Relaxed structures from a DFT study of the etch step (*Si)(*SiH)2SiH → the surface without it + SiH2(g) (SiH2 leaving, with its neighbour's H) on Si(110), with one H on each top Si atom

They can include metastable forms, forms that only their symmetry keeps from distorting, and reference structures, such as a clean host or a free molecule. Many lattices were held, and may come from another functional. Learned potentials proposed many of the starting structures, and made any amorphous part.

A slab (24 H and 60 Si atoms), relaxed in r2SCAN+rVV10 with the first 24 atoms held:
84
Lattice="11.531 0 0 0 10.8715 0 0 0 25" pbc="T T F"
H 0 0.874 6
H 3.844 0.874 6
H 7.687 0.874 6
H 1.922 3.203 6
H 5.766 3.203 6
H 9.609 3.203 6
H 0 6.309 6
H 3.844 6.309 6
H 7.687 6.309 6
H 1.922 8.639 6
H 5.766 8.639 6
H 9.609 8.639 6
Si 0 0 7.214
Si 3.844 0 7.214
Si 7.687 0 7.214
Si 1.922 4.077 7.214
Si 5.766 4.077 7.214
Si 9.609 4.077 7.214
Si 0 5.436 7.214
Si 3.844 5.436 7.214
Si 7.687 5.436 7.214
Si 1.922 9.513 7.214
Si 5.766 9.513 7.214
Si 9.609 9.513 7.214
Si 11.519 1.34 9.138
Si 3.835 1.352 9.141
Si 7.682 1.351 9.123
Si 1.911 2.711 9.137
Si 5.754 2.699 9.103
Si 9.606 2.708 9.119
Si 0.019 6.805 9.133
Si 3.844 6.79 9.137
Si 7.696 6.829 9.088
Si 1.945 8.178 9.148
Si 5.752 8.159 9.127
Si 9.625 8.156 9.124
Si 5.784 4.088 10.977
Si 9.603 4.077 11.023
Si 7.683 5.449 10.956
Si 11.524 5.436 11.046
Si 7.675 10.83 11.018
Si 3.882 0.089 11.133
Si 1.917 4.078 11.054
Si 3.842 5.427 11.062
Si 1.947 9.546 11.084
Si 5.739 9.505 11.058
Si 9.579 9.455 11.08
Si 11.517 10.833 11.055
Si 0.061 1.343 12.945
Si 7.736 1.326 12.904
Si 9.66 2.655 12.898
Si 1.958 2.75 12.995
Si 6.023 2.928 12.991
Si 7.539 6.65 12.96
Si 3.777 6.781 12.994
Si 11.465 6.776 12.98
Si 5.706 8.125 12.97
Si 9.497 8.05 13.005
Si 1.868 8.155 12.985
Si 3.992 1.547 13.069
Si 7.147 4.722 14.354
Si 9.373 3.974 14.801
Si 7.682 10.861 14.836
Si 11.503 10.856 14.85
Si 3.871 0.045 14.88
Si 1.761 4.096 14.911
Si 11.299 5.38 14.867
Si 5.758 9.521 14.859
Si 9.583 9.494 14.862
Si 1.928 9.578 14.861
Si 3.541 5.65 15.053
H 7.667 0.878 16.039
H 9.418 3.103 16.014
H 3.036 6.72 15.969
H 11.458 0.852 16.066
H 1.791 3.205 16.111
Si 5.574 4.983 16.055
H 11.289 6.246 16.086
H 5.764 8.664 16.085
H 9.585 8.675 16.114
H 1.955 8.766 16.113
H 3.876 0.822 16.158
H 5.423 3.663 16.729
H 5.928 5.999 17.085

A slab (24 H and 60 Si atoms, net moment 2 μB), relaxed in r2SCAN+rVV10 with the first 24 atoms held:
84
Lattice="11.531 0 0 0 10.8715 0 0 0 25" pbc="T T F"
H 0 0.874 6
H 3.844 0.874 6
H 7.687 0.874 6
H 1.922 3.203 6
H 5.766 3.203 6
H 9.609 3.203 6
H 0 6.309 6
H 3.844 6.309 6
H 7.687 6.309 6
H 1.922 8.639 6
H 5.766 8.639 6
H 9.609 8.639 6
Si 0 0 7.214
Si 3.844 0 7.214
Si 7.687 0 7.214
Si 1.922 4.077 7.214
Si 5.766 4.077 7.214
Si 9.609 4.077 7.214
Si 0 5.436 7.214
Si 3.844 5.436 7.214
Si 7.687 5.436 7.214
Si 1.922 9.513 7.214
Si 5.766 9.513 7.214
Si 9.609 9.513 7.214
Si 3.829 1.358 9.124
Si 7.673 1.358 9.124
Si 11.517 1.358 9.123
Si 1.907 2.719 9.125
Si 5.75 2.719 9.124
Si 9.595 2.719 9.125
Si 3.83 6.794 9.124
Si 7.673 6.794 9.124
Si 11.517 6.793 9.124
Si 1.907 8.155 9.125
Si 5.751 8.155 9.124
Si 9.595 8.155 9.125
Si 3.804 0.01 11.042
Si 7.647 0.01 11.042
Si 11.491 0.011 11.042
Si 1.882 4.066 11.044
Si 5.726 4.066 11.043
Si 9.569 4.067 11.044
Si 3.804 5.445 11.042
Si 7.648 5.447 11.043
Si 11.491 5.445 11.042
Si 1.882 9.502 11.044
Si 5.726 9.502 11.044
Si 9.57 9.503 11.043
Si 3.778 1.356 12.961
Si 7.623 1.357 12.961
Si 11.465 1.357 12.961
Si 1.857 2.718 12.962
Si 5.7 2.717 12.96
Si 9.544 2.719 12.961
Si 3.779 6.794 12.96
Si 7.622 6.794 12.961
Si 11.465 6.793 12.961
Si 1.856 8.154 12.962
Si 5.701 8.154 12.962
Si 9.544 8.155 12.961
Si 1.845 4.083 14.868
Si 5.688 4.081 14.865
Si 9.532 4.082 14.869
Si 3.767 5.428 14.866
Si 7.609 5.428 14.867
Si 11.453 5.429 14.868
Si 1.843 9.519 14.868
Si 5.687 9.518 14.869
Si 9.531 9.519 14.868
Si 3.766 10.864 14.868
Si 7.609 10.864 14.868
Si 11.453 10.865 14.868
H 3.76 0.863 16.082
H 7.605 0.863 16.083
H 11.449 0.864 16.083
H 1.84 3.215 16.085
H 5.684 3.212 16.08
H 9.529 3.213 16.084
H 3.764 6.295 16.083
H 7.603 6.297 16.083
H 11.451 6.299 16.083
H 1.839 8.65 16.084
H 5.683 8.648 16.084
H 9.527 8.648 16.083

A slab (24 H and 60 Si atoms, net moment 2 μB), relaxed in r2SCAN+rVV10 with the first 24 atoms held:
84
Lattice="11.531 0 0 0 10.8715 0 0 0 25" pbc="T T F"
H 0 0.874 6
H 3.844 0.874 6
H 7.687 0.874 6
H 1.922 3.203 6
H 5.766 3.203 6
H 9.609 3.203 6
H 0 6.309 6
H 3.844 6.309 6
H 7.687 6.309 6
H 1.922 8.639 6
H 5.766 8.639 6
H 9.609 8.639 6
Si 0 0 7.214
Si 3.844 0 7.214
Si 7.687 0 7.214
Si 1.922 4.077 7.214
Si 5.766 4.077 7.214
Si 9.609 4.077 7.214
Si 0 5.436 7.214
Si 3.844 5.436 7.214
Si 7.687 5.436 7.214
Si 1.922 9.513 7.214
Si 5.766 9.513 7.214
Si 9.609 9.513 7.214
Si 0 1.359 9.128
Si 3.843 1.359 9.128
Si 7.688 1.36 9.13
Si 1.921 2.718 9.128
Si 5.766 2.716 9.121
Si 9.609 2.719 9.13
Si 3.843 6.796 9.128
Si 7.688 6.797 9.124
Si 11.53 6.791 9.127
Si 1.918 8.148 9.124
Si 5.766 8.154 9.126
Si 9.611 8.153 9.126
Si 0.003 0 11.046
Si 1.923 4.075 11.047
Si 5.766 4.088 11.032
Si 0.001 5.434 11.049
Si 3.842 5.435 11.046
Si 7.69 5.439 11.044
Si 1.916 9.5 11.044
Si 5.767 9.516 11.043
Si 9.615 9.509 11.045
Si 3.835 10.858 11.037
Si 7.693 10.87 11.048
Si 9.609 4.079 11.051
Si 5.75 2.648 12.859
Si 3.831 1.34 12.959
Si 0.001 1.365 12.963
Si 7.69 1.36 12.975
Si 1.929 2.718 12.967
Si 9.608 2.722 12.971
Si 0.002 6.787 12.971
Si 3.854 6.786 12.967
Si 7.679 6.806 12.963
Si 1.926 8.144 12.967
Si 5.761 8.16 12.96
Si 9.613 8.15 12.963
Si 1.949 4.078 14.879
Si 9.603 4.092 14.887
Si 0.014 5.412 14.877
Si 7.744 5.485 14.867
Si 1.916 9.522 14.871
Si 5.763 9.516 14.875
Si 9.609 9.519 14.87
Si 3.842 10.857 14.876
Si 7.685 10.857 14.878
Si 11.528 10.865 14.866
Si 3.776 5.555 14.968
H 5.798 3.159 15.753
Si 5.783 4.65 15.816
H 3.405 6.576 15.999
H 3.841 0.867 16.082
H 7.685 0.855 16.094
H 11.529 0.864 16.082
H 1.94 3.206 16.094
H 9.579 3.227 16.105
H 0.022 6.286 16.089
H 5.767 8.63 16.079
H 9.61 8.645 16.083
H 1.901 8.667 16.095
H 5.794 5.011 17.265

A slab (24 H and 60 Si atoms, net moment 2 μB), relaxed in r2SCAN+rVV10 with the first 24 atoms held:
84
Lattice="11.531 0 0 0 10.8715 0 0 0 25" pbc="T T F"
H 0 0.874 6
H 3.844 0.874 6
H 7.687 0.874 6
H 1.922 3.203 6
H 5.766 3.203 6
H 9.609 3.203 6
H 0 6.309 6
H 3.844 6.309 6
H 7.687 6.309 6
H 1.922 8.639 6
H 5.766 8.639 6
H 9.609 8.639 6
Si 0 0 7.214
Si 3.844 0 7.214
Si 7.687 0 7.214
Si 1.922 4.077 7.214
Si 5.766 4.077 7.214
Si 9.609 4.077 7.214
Si 0 5.436 7.214
Si 3.844 5.436 7.214
Si 7.687 5.436 7.214
Si 1.922 9.513 7.214
Si 5.766 9.513 7.214
Si 9.609 9.513 7.214
Si 3.847 1.346 9.139
Si 0.003 1.351 9.13
Si 7.686 1.354 9.129
Si 1.927 2.721 9.133
Si 5.762 2.721 9.132
Si 9.612 2.719 9.126
Si 0.007 6.792 9.127
Si 3.847 6.788 9.135
Si 7.696 6.813 9.099
Si 1.928 8.155 9.129
Si 5.762 8.163 9.128
Si 9.62 8.166 9.13
Si 7.68 0.003 11.05
Si 5.8 4.072 11.046
Si 9.61 4.073 11.042
Si 0.008 5.44 11.05
Si 7.697 5.465 10.996
Si 1.945 9.507 11.046
Si 0.009 10.853 11.042
Si 3.852 0.046 11.1
Si 1.939 4.075 11.057
Si 3.869 5.437 11.061
Si 5.756 9.507 11.054
Si 9.599 9.487 11.074
Si 0.078 1.352 12.941
Si 7.708 1.372 12.945
Si 9.67 2.68 12.931
Si 4.016 1.475 12.985
Si 2.002 2.733 12.981
Si 7.626 6.699 12.978
Si 3.832 6.783 12.991
Si 11.506 6.782 12.98
Si 5.76 8.144 12.966
Si 9.554 8.109 12.992
Si 1.911 8.157 12.97
Si 5.982 2.982 13.113
Si 7.285 4.789 14.34
Si 0.015 0 14.849
Si 3.889 0.042 14.843
Si 9.478 4.026 14.828
Si 7.707 0.002 14.852
Si 1.873 4.098 14.893
Si 11.416 5.389 14.874
Si 5.784 9.526 14.862
Si 9.621 9.519 14.867
Si 1.956 9.567 14.854
Si 3.655 5.641 15.048
H 9.503 3.153 16.04
Si 5.704 4.997 16.036
H 3.143 6.712 15.959
H 3.898 0.858 16.096
H 7.699 0.875 16.066
H 11.527 0.876 16.06
H 1.875 3.213 16.098
H 11.426 6.263 16.086
H 1.96 8.736 16.094
H 5.778 8.662 16.083
H 9.632 8.678 16.103
H 5.554 3.655 16.667
H 6.004 5.99 17.106

A slab (24 H and 60 Si atoms, net moment 2 μB), relaxed in r2SCAN+rVV10 with the first 24 atoms held:
84
Lattice="11.531 0 0 0 10.8715 0 0 0 25" pbc="T T F"
H 0 0.874 6
H 3.844 0.874 6
H 7.687 0.874 6
H 1.922 3.203 6
H 5.766 3.203 6
H 9.609 3.203 6
H 0 6.309 6
H 3.844 6.309 6
H 7.687 6.309 6
H 1.922 8.639 6
H 5.766 8.639 6
H 9.609 8.639 6
Si 0 0 7.214
Si 3.844 0 7.214
Si 7.687 0 7.214
Si 1.922 4.077 7.214
Si 5.766 4.077 7.214
Si 9.609 4.077 7.214
Si 0 5.436 7.214
Si 3.844 5.436 7.214
Si 7.687 5.436 7.214
Si 1.922 9.513 7.214
Si 5.766 9.513 7.214
Si 9.609 9.513 7.214
Si 11.522 1.338 9.136
Si 3.84 1.352 9.143
Si 7.682 1.351 9.124
Si 1.914 2.707 9.132
Si 5.758 2.705 9.12
Si 9.608 2.705 9.114
Si 0.017 6.807 9.132
Si 3.844 6.792 9.127
Si 7.693 6.822 9.091
Si 1.946 8.177 9.146
Si 5.754 8.16 9.129
Si 9.618 8.155 9.125
Si 1.919 4.071 11.048
Si 5.788 4.089 11.011
Si 9.611 4.069 11.017
Si 3.844 5.425 11.039
Si 7.691 5.444 10.964
Si 11.529 5.432 11.039
Si 7.669 10.846 11.03
Si 11.516 10.817 11.043
Si 3.887 0.09 11.138
Si 1.954 9.543 11.08
Si 5.743 9.506 11.062
Si 9.57 9.46 11.078
Si 0.054 1.306 12.939
Si 7.718 1.349 12.922
Si 9.666 2.641 12.885
Si 1.932 2.722 12.976
Si 7.566 6.652 12.962
Si 3.796 6.78 12.96
Si 11.476 6.777 12.968
Si 1.879 8.149 12.98
Si 5.727 8.122 12.973
Si 9.513 8.058 13
Si 3.978 1.541 13.085
Si 5.992 2.957 13.06
Si 7.17 4.753 14.388
Si 9.401 3.977 14.767
Si 3.619 5.431 14.849
Si 7.694 10.863 14.841
Si 3.879 0.029 14.892
Si 1.727 4.071 14.879
Si 11.3 5.392 14.855
Si 1.949 9.545 14.869
Si 5.775 9.515 14.866
Si 9.592 9.489 14.866
Si 11.523 10.832 14.859
H 9.434 3.118 15.991
H 11.484 0.843 16.064
H 7.681 0.868 16.051
H 1.77 3.203 16.094
H 3.76 6.22 16.111
H 11.292 6.247 16.081
H 1.992 8.692 16.095
H 5.793 8.654 16.09
H 9.586 8.662 16.112
H 3.876 0.805 16.171
Si 6.564 5.419 16.531
H 7.792 5.91 17.232
H 5.953 4.324 17.335

A slab (22 H and 59 Si atoms), relaxed in r2SCAN+rVV10 with the first 24 atoms held:
81
Lattice="11.531 0 0 0 10.8715 0 0 0 25" pbc="T T F"
H 0 0.874 6
H 3.844 0.874 6
H 7.687 0.874 6
H 1.922 3.203 6
H 5.766 3.203 6
H 9.609 3.203 6
H 0 6.31 6
H 3.844 6.31 6
H 7.687 6.31 6
H 1.922 8.639 6
H 5.766 8.639 6
H 9.609 8.639 6
Si 0 0 7.214
Si 3.844 0 7.214
Si 7.687 0 7.214
Si 1.922 4.077 7.214
Si 5.766 4.077 7.214
Si 9.609 4.077 7.214
Si 0 5.436 7.214
Si 3.844 5.436 7.214
Si 7.687 5.436 7.214
Si 1.922 9.513 7.214
Si 5.766 9.513 7.214
Si 9.609 9.513 7.214
Si 3.835 1.355 9.117
Si 7.707 1.353 9.133
Si 1.917 2.713 9.128
Si 5.778 2.684 9.087
Si 9.626 2.713 9.139
Si 3.833 6.829 9.088
Si 7.693 6.8 9.128
Si 11.515 6.8 9.138
Si 1.902 8.16 9.133
Si 5.775 8.158 9.117
Si 0.012 1.329 9.156
Si 9.599 8.184 9.156
Si 5.752 4.074 10.948
Si 3.856 5.439 10.949
Si 1.93 4.081 11.039
Si 7.679 5.432 11.039
Si 5.778 9.544 11.012
Si 3.833 10.842 11.012
Si 7.662 0.076 11.11
Si 9.606 4.08 11.057
Si 0.003 5.433 11.057
Si 1.949 9.439 11.11
Si 9.589 9.532 11.113
Si 0.021 10.853 11.114
Si 3.805 1.329 12.906
Si 5.559 2.884 12.95
Si 4.05 6.63 12.95
Si 5.804 8.184 12.904
Si 11.501 1.399 13.019
Si 7.566 1.509 13.039
Si 1.936 2.726 12.968
Si 9.557 2.766 13.011
Si 0.052 6.75 13.009
Si 7.673 6.787 12.967
Si 2.045 8.005 13.038
Si 9.639 8.115 13.018
Si 4.807 4.757 14.338
Si 5.763 9.521 14.834
Si 3.846 10.862 14.835
Si 7.656 0.031 14.873
Si 2.278 4.069 14.883
Si 9.484 4.15 14.915
Si 0.126 5.368 14.914
Si 7.332 5.446 14.883
Si 1.952 9.481 14.873
Si 9.589 9.55 14.879
Si 0.021 10.836 14.88
H 3.858 0.877 16.038
H 5.75 8.633 16.037
H 0.064 0.788 16.127
H 7.646 0.828 16.139
H 2.206 3.164 16.072
H 9.482 3.238 16.101
H 0.128 6.28 16.1
H 7.402 6.35 16.073
H 1.961 8.683 16.138
H 9.545 8.723 16.124
